DFT results

Crystal; Space group; Case; Functional; Remark; Electron work function [eV]
RuS; -; V_S^0 in a sheet, simulation box of 36 atoms; DFT (PBEsol); -; 4.92
LiScPdSn; F-43m; (110) surface plane, film thickness 11.4 Å; r2SCAN meta-GGA; -; 2.86
Sr3Cu2Sn4; C2/m; (001) surface plane, film thickness 9.1 Å; BEEF-vdW; -; 3.06
Pt3TaTeSe7; -; Te_Pt^0 (next to 4 Se and 2 Te) in a sheet, simulation box of 36 atoms; HSE06 hybrid DFT; doubtful; 4.70
Ti6GaN; -; slab model of the (11-20) surface, slab thickness of about 12 Å, indexed in the ordered cell, Ti atoms nearest the surface replaced with Hf; mBEEF; -; 3.59
Ti2Te3; C2/m; (100) surface plane, film thickness 12.0 Å; DFT (PBEsol); -; 4.47
Sc3Rh2Ag; P4/mmm; (110) surface, 6.8 Å film; DFT (PBEsol); -; 3.86
Zr3O2; -; slab model of the (10-11) surface, ~12 Å thick, outermost Zr replaced by Sn; HSE03; doubtful: this k-mesh is coarse for a metal; 3.65
V8Cr; I4/mmm; (101) surface, 11.1 Å film; r2SCAN meta-GGA; -; 3.80
Pd2NiSn4; R-3m; (10-11) surface plane, film thickness 3.6 Å; HSE06 hybrid DFT; -; 4.30
Hf2CoSn; P21/m; (100) surface plane, film thickness 10.9 Å; r2SCAN+rVV10; -; 4.40
Nb2WMo6; C2/m; (110) surface, 8.4 Å film; WC; -; 3.70